Simulation summary

* Co7NiB8 (space group Pm), neutral O interstitial, 32-atom cell: r2SCAN+rVV10 (remark: doubtful: the average over energy may be far from the value at the Fermi level itself, and can even change the other way) density of states within about 0.4 eV of the Fermi energy 0.356 states/eV per atom
* tetragonal Mg2 Rh2 Si1(100) slab (space group P4/mbm), slab thickness = 12.1 Å: r2SCAN+SOC work function φ 3.72 eV
* Cd4HgS3Se2 (space group Cm), Cu substituting for Cd (next to 4 Se), 1 in 12: DFT (r2SCAN) substitution energy 1.55 eV
* IrCu (space group C2/m), (100) surface, 10.7 Å film: HSE03 work function φ 5.01 eV